Simulation summary

Q: What does hybrid DFT (HSE06) give for strontianite (CO<sub>3</sub>Sr) (Pnma)?
A: The calculated bandgap is 6.45 eV.